Relaxed structures from a DFT study of the gas-phase abstraction MoHCp(CO)3 + O → MoCp(CO)3 + OH

They can include metastable forms and fragments. Learned potentials proposed many of the starting structures.

The products' complex (8 C, 6 H, 1 Mo and 4 O atoms, triplet), relaxed in ωB97X-D3(BJ):
19
pbc="F F F"
Mo 0.194 -0.758 0.052
C -1.072 0.953 -0.986
H -1.636 0.684 -1.879
C -1.549 0.918 0.365
H -2.526 0.567 0.695
C -0.534 1.46 1.195
H -0.589 1.554 2.28
C 0.518 1.937 0.367
H 1.446 2.393 0.712
C 0.229 1.537 -0.963
H 0.846 1.733 -1.84
C 1.084 -1.496 -1.549
O 1.584 -1.842 -2.526
C 2.202 -0.301 0.797
O 3.271 -0.248 1.165
C -1.445 -1.834 -0.447
O -2.325 -2.512 -0.717
H -0.189 -2.699 1.732
O 0.492 -2.046 1.545

The reactants' complex (8 C, 6 H, 1 Mo and 4 O atoms, triplet), relaxed in ωB97X-D3(BJ):
19
pbc="F F F"
Mo 0.007 -0.153 -1.15
C 0.452 -0.522 1.122
H 0.585 -1.584 1.335
C 1.44 0.496 1.455
H 2.511 0.315 1.564
C 0.792 1.734 1.549
H 1.282 2.693 1.723
C -0.574 1.552 1.303
H -1.336 2.332 1.274
C -0.813 0.142 1.027
H -1.783 -0.342 1.157
C 1.771 -1.293 -1.287
O 2.67 -1.976 -1.402
C -1.902 0.632 -1.565
O -2.953 0.972 -1.826
C -1.059 -2.152 -0.929
O -1.584 -3.155 -0.969
H -0.301 -0.955 -2.64
O 0.795 1.265 -1.741
